First-principles data

| Crystal | Symmetry | Theory | Elastic shear modulus [GPa] | Modulus of elasticity [GPa] |
|---|---|---|---|---|
| Li2NiO3 | C2/m | r2SCAN+U | 92 | 224 |
| Ga4SbP3 | Amm2 | r2SCAN+rVV10 | 49 | 122 |